gaseous SiHFClI, name: chlorofluoroiodosilane by binary-encounter-Bethe (BEB) theory on G0W0 levels//ωB97X-D3(BJ) (remark: not checked against measurements) -> electron-impact total ionization cross section (TICS) at 12 eV 0.502 Å², electron-impact total ionization cross section (TICS) at 15 eV 2.14 Å², electron-impact total ionization cross section (TICS) at 20 eV 5.02 Å², electron-impact total ionization cross section (TICS) at 30 eV 8.98 Å², electron-impact total ionization cross section (TICS) at 50 eV 11.9 Å², electron-impact total ionization cross section (TICS) at 70 eV 12.3 Å²